DFT results

crystal, symmetry, experimental value, method, result
DyCr6Ge6 (dysprosium chromium germanide), #38, -, r2SCAN, occupation n_5d per Dy atom 2.3; E_F-referenced center of mass of the occupied Dy 5d partial DOS -3.25 eV; occupation n_3d per Cr atom 5.1; E_F-referenced center of mass of the occupied Cr 3d partial DOS -2.39 eV; occupation n_4s per Ge atom 1.4; E_F-referenced center of mass of the occupied Ge 4s partial DOS -9.08 eV
La3Al4Ge4, C2/m, -, r2SCAN, occupation n_4s per Ge atom 1.3; E_F-referenced center of mass of the occupied Ge 4s partial DOS -9.08 eV; occupation n_4p per Ge atom 2.9; E_F-referenced center of mass of the occupied Ge 4p partial DOS -3.25 eV
BaPbF6 (barium lead fluoride), #166, -, r2SCAN, G 21.7 GPa; modulus of elasticity 57.6 GPa; transverse contraction ratio 0.32; volumetric mass density 6.00 g/cm³; bulk modulus −V(∂P/∂V) 54.4 GPa; universal anisotropy index (5G_V/G_R + K_V/K_R − 6) 1.1
BaCa2Y6O12, P-6, -, r2SCAN, G 65.5 GPa; modulus of elasticity 168 GPa; transverse contraction ratio 0.28; volumetric mass density 5.14 g/cm³; bulk modulus −V(∂P/∂V) 125 GPa; universal anisotropy index (5G_V/G_R + K_V/K_R − 6) 0.18
KNaRuF6 (potassium sodium ruthenium fluoride), #163, -, r2SCAN, Ru magnetic moment 1.19 μ_B
Na3Ca2NbO6 (sodium calcium niobium oxide), #70, -, r2SCAN, CBM effective mass 1.80 m_e
SrPb3Se4 (strontium lead selenide), #139, -, r²SCAN+rVV10, occupation n_6s per Pb atom 1.9; Pb 6s-band center vs. VBM (occupied states) -7.45 eV; occupation n_6p per Pb atom 1.6; occupation n_4p per Se atom 4.8; Se 4p-band center vs. VBM (occupied states) -2.25 eV
Li2CdGeCl6, R3, -, r2SCAN, volume per atom 22.1 Å³ per atom
GeVO4, #109, -, r²SCAN+U, G 142 GPa; modulus of elasticity 360 GPa; transverse contraction ratio 0.27; volumetric mass density 5.43 g/cm³; bulk modulus −V(∂P/∂V) 256 GPa; universal anisotropy index (5G_V/G_R + K_V/K_R − 6) 0.85
Pd-Hf-Ga compound Pd2HfGa, #59, -, r2SCAN, "abs. cross section per particle volume (small sphere in water, 400–700 nm) 13 μm²/μm³; abs. cross section per particle volume (small sphere in water, 700–1350 nm) 4.8 μm²/μm³"
Mg-Hf-Co-Ir compound MgHfCoIr, #216, -, r2SCAN, DOS at the Fermi level 0.36 per eV per atom
K3Y3TeS8, #166, -, r²SCAN+rVV10, CBM effective mass 0.51 m_e
Zr-Nb-Al compound ZrNbAl, #139, -, r2SCAN, occupation n_4d per Zr atom 3.0; E_F-referenced center of mass of the occupied Zr 4d partial DOS -1.25 eV; occupation n_4d per Nb atom 4.3; E_F-referenced center of mass of the occupied Nb 4d partial DOS -1.75 eV; occupation n_3p per Al atom 2.3; E_F-referenced center of mass of the occupied Al 3p partial DOS -1.85 eV
gahnite (ZnAl2O4), -, "refractive index 1.805 (spinel, at 589 nm)", r²SCAN shifted to the HSE06 gap, refractive index extrapolated to infinite wavelength 1.74; electronic part of the relative permittivity (ε_el) 3.02; refractive index at 589 nm 1.75; Abbe number (ν_d) 69; photon energy at which the direct absorption coefficient reaches 1 μm⁻¹ 6.00 eV; theoretical optical absorption onset relative to E_g 0.01 eV
Ba2Ni4Ga3Si (barium nickel gallium silicide), #115, -, r2SCAN, interband ε_2 at 0.5 eV 45; interband ε_2 at 0.75 eV 39; interband ε_2 at 1 eV 28; interband ε_2 at 1.25 eV 20; interband ε_2 at 1.5 eV 20; interband ε_2 at 2 eV 12
MgSbAsO6, #163, -, r2SCAN, main component V_zz of the EFG tensor at Mg -0.088 ×10²¹ V/m²; magnesium electric field gradient (EFG) asymmetry parameter 0.00; magnitude of C_Q(Mg) 0.426 MHz; highest Mg NQR frequency 0.128 MHz; main component V_zz of the EFG tensor at Sb 6.80 ×10²¹ V/m²; antimony electric field gradient (EFG) asymmetry parameter 0.00
Au2B2SeS3, C2, -, r²SCAN+SOC, spin splitting ΔE_VB 190 meV; magnitude of the conduction-band spin splitting 10 meV; spin-splitting coefficient α for conduction electrons 0.38 eV Å
Ag2S (silver sulfide), #63, Ag2S (P21/c): refractive index 3.55 (at 589 nm), r²SCAN shifted to the HSE06 gap, refractive index extrapolated to infinite wavelength 2.77; electronic part of the relative permittivity (ε_el) 7.65; refractive index at 589 nm 3.11; long-wavelength Δn 0.221; optical birefringence at 589 nm 0.400; photon energy at which the direct absorption coefficient reaches 1 μm⁻¹ 2.27 eV
Mg6AgIn5, Cmmm, -, r2SCAN, elastic stiffness C11 83.9 GPa; elastic stiffness C12 30.8 GPa; elastic stiffness C13 36.3 GPa; elastic stiffness C22 85.0 GPa; elastic stiffness C23 35.1 GPa; elastic stiffness C33 81.7 GPa
LaRhP (lanthanum rhodium phosphide), #194, -, r2SCAN, elastic stiffness C11 194 GPa; elastic stiffness C12 131 GPa; elastic stiffness C13 74.4 GPa; elastic stiffness C33 159 GPa; elastic stiffness C44 33.4 GPa
NaLiMn2Br6 (sodium lithium manganese bromide), #146, -, r²SCAN+U+rVV10, average Bader volume of Na 9.1 Å³; average Bader volume of Li 3.9 Å³; average Bader volume of Mn 12.5 Å³; average Bader volume of Br 36.0 Å³
FrCuH4 (francium copper hydride), #12, -, r²SCAN+SOC, spin splitting ΔE_VB 0.00 meV; linear-in-k valence-band spin-splitting parameter 0.00 eV Å; magnitude of the conduction-band spin splitting 0.00 meV; spin-splitting coefficient α for conduction electrons 0.00 eV Å
Ta-Fe-Al compound TaFe2Al5, #139, -, r2SCAN, 5d-projected local density of states at the Fermi level per eV per tantalum atom 0.53; 3d-projected local density of states at the Fermi level per eV per iron atom 0.79; 3p-projected local density of states at the Fermi level per eV per aluminum atom 0.093
SrGe3Cl8, #8, -, r²SCAN+rVV10, E(VB) − E(VB−1) 0.09 eV